Simulation summary

Crystal, Symmetry, System, Theory, Remark, Result
reaction SiH3Cl* → SiH2Cl* + H* on Si-terminated TaSi2(10-12) precovered with 7.9 CH3O per nm², -, 1.53 nm² cell, harmonic transition-state theory on rev-vdW-DF2, this method missed its lab check on clean surfaces' barriers; the layer has a lower arrangement that the search missed; the saddle has no imaginary mode on a rigid slab; the surface itself rearranges; the search may have missed a lower arrangement of the layer; may include a further rebuilding of the surface; any barrier to entering the layer is left out; the saddle is mainly another motion than the bond's breaking, log10 of the unblocked reaction probability per gas-surface encounter at 300 °C (no blocking by the layer) -4.3
"hydroxylated α-cristobalite SiO2(101) (4.9 OH/nm², single silanols)", -, "etch step (*O)2TiF2 + HF(g) + H2O(g) → (*O)TiF3 + *OH + H2O(g) (HF breaking the Ti-O back bond, with H2O as the proton's relay; once the site has reacted with 1 HF; Ti in place of the reacting Si atom; the site also has a dative bond to *OH), 1.63 nm² cell", r2SCAN+rVV10, the path runs on past a lower adduct, ZPE(separated products) − ZPE(separated reactants) 0.10 eV
decomposition of surface-bound RuO4 to surface-bound RuO3 and O on Ru(0001) with 5.9 coadsorbed CH3 per nm², -, 1.02 nm² cell, optB88-vdW//rev-vdW-DF2, the same calculation in rev-vdW-DF2 missed its lab check on clean surfaces' barriers; the clean surface's value is doubtful, "change in apparent activation energy relative to the clean surface, both measured from the gas phase 0.59 eV"
wurtzite AlN, "P63mc, #186", "Be substitutional on Al (BeAl), net spin 1 μB at charge 0 and 0 μB at charge -1", HISS, this method missed its lab check, acceptor level (0/1-) above Ev 1.52 eV; acceptor level (0/1-) below Ec 5.09 eV
Ti48Al12O40 in amorphous form, -, melt-quenched, PBEsol, a learned potential made the glass, mass per unit volume 4.36 g cm⁻³
"HfO2(-111) (monoclinic, clean surface)", -, "ordered monolayer of the carboxylic acid C12H25NO2 (R-COOH → RCOO* + H*, R = 11-aminoundecyl, H* on a surface anion), 2.29 molecules per nm², 1 per cell", rev-vdW-DF2, this kind of calculation missed its lab check, "monolayer thickness d between the uppermost atoms of the uncoated substrate and of the molecules, neglecting H 7.5 Å"
fluorinated rutile TiO2(110) surface with 5.2 terminal and 5.2 bridging F atoms per nm², -, "etch step *TiF + *O + HF(g) + H2O(g) → *TiF-F + *O-H + H2O(g) (HF splitting its H-F bond over TiF and O, with H2O as the proton's relay), 1.15 nm² cell", r2SCAN+rVV10, "sensitive to the slab's thickness; the surface is metastable, as it has a lower form", "ΔZPE for co-adsorbing both reactant molecules prior to reaction 0.16 eV; ΔE_ZPE for the reaction, from isolated reactants to isolated products 0.15 eV"
amorphous In-Ga-Zn oxide (In:Ga:Zn = 1:2:1), -, "O atom (of a hydroxyl; neighbours Ga at 1.87 Å (which has 4 O), Zn at 2.10 Å (5 O); H at 0.985 Å; 0.98 Å from the defect) at interstitial H (charge +1; as a hydroxyl; nearest metals Ga at 2.4 Å, Ga at 2.8 Å, Ga at 2.8 Å, Zn at 2.8 Å and Ga at 2.9 Å), 1 eV broadening, energy scale calibrated to ZnO's measured peak", r2SCAN with half a core hole, such values missed their lab check; a learned potential made the glass; includes a lasting rearrangement of the glass, oxygen K-edge photoabsorption onset (defined by σ reaching 0.25 Mb) 533.88 eV; O K-edge XAS centroid (528–548 eV) 540.25 eV; O K-edge XAS peak position (1st of 2 peaks) 536.7 eV; absorption peak position E_peak at the O K edge (peak 2 of 2) 539.9 eV
NbOI2-type TiOI2 monolayer, -, relaxed from a polar start, LDA, "not checked against measurements; rough, as the gap is nearly or fully closed; a negative gap means that bands overlap", theoretical band gap -0.08 eV
tellurobismuthite (Bi2Te3), -, O interstitial (O_i), HSE06, "a lower state may be missing; spin-orbit coupling matters here, and is left out; a charge may not be stable; this method missed its lab check", transition level (0/2-) above Ev 0.56 eV; transition level (0/2-) below Ec 0.30 eV
the reactant complex of the gas-phase oxidative addition RhCp + HBr → RhHCpBr, -, triplet, r2SCAN-D4//ωB97X-D3(BJ), not checked against measurements, relative enthalpy at 298 K (vs. separated reactants) -76.7 kJ/mol
"hydroxylated hexagonal La2O3(0001), with 10.0 OH per nm²", -, "band of the antisymmetric La-O stretch of OH bonded to three La (mixed with the bend of OH bonded to three La; one mode per cell) at the reacting site before the step O-H* + SiMe3(NMe2) → O-SiMe3* + HNMe2, 1.2 nm² cell", rev-vdW-DF2, "such values missed their lab check in r2SCAN+rVV10; one of several forms of this termination; less sure, as it couples to atoms that were held", harmonic frequency 395 1/cm
substitutional Si on an Hf site near the amorphous HfO2/amorphous SiO2 interface, -, "0.3 Å into the amorphous HfO2 from interface 2, at a site bonded to 7 O", TASK, one site in one model; not converged with the cell's size; the same calculation in HSE06 missed its lab check, "spacing of the (q/q−1) and (q+1/q) charge transition levels, U_eff = ε(q/q−1) − ε(q+1/q), at q = 0 4.95 eV; spacing of the (q/q−1) and (q+1/q) charge transition levels, U_eff = ε(q/q−1) − ε(q+1/q), at q = -1 -0.07 eV"
amorphous Si3N4 surface terminated with 4.3 NH2 and 4.3 NH per nm², -, "etch step (*N)SiF3 + HF(g) → *NH + SiF4(g) (HF breaking the last Si-N back bond; once the site has reacted with 2 HF), at the Si that starts bonded to F at 1.57, F at 1.58, F at 1.59 and N at 1.68 Å, whose 1.68 Å bond breaks, 1.16 nm² cell", HSE06-D3(BJ)//r2SCAN+rVV10, "one patch of a glass that a learned potential made; one site of one small amorphous model; the reference surface relaxed to a lower form; the surface is metastable, as it has a lower form", "theoretical initial thin-slab band gap including surface states 4.86 eV; highest occupied level of the slab relative to the vacuum level before reaction -5.76 eV; energy of the lowest unoccupied state of the initial slab, referenced to vacuum -0.90 eV"
pristine NiAl(110), -, "ordered monolayer of the alkyne C10H18 (R-C≡CH → RCC* + ½ H2, R = octyl)", BEEF-vdW on rev-vdW-DF2 geometries, "not checked against measurements; a small difference, which magnifies errors", "ΔE per added molecule (3.46 → 4.33 molecules/nm², ΔE < 0 favorable) -2.5 eV"
α-Al2O3, -, "Si substitutional on Al paired with a Zr substitutional on Al (SiAl–ZrAl), charge -1, spin 1/2, about C1 symmetry, nucleus: Si with 3 O at 1.74 to 1.76 Å, part of the defect, 2.5 Å from the atom with the most spin", r2SCAN on HSE06 geometries, this charge is never the stable one; the isotropic part lacks core polarization, ²⁹Si isotropic hyperfine coupling constant 86.8 MHz; ²⁹Si anisotropic HFCC A_aniso (A∥ = A_iso + 2A_aniso) -1.77 MHz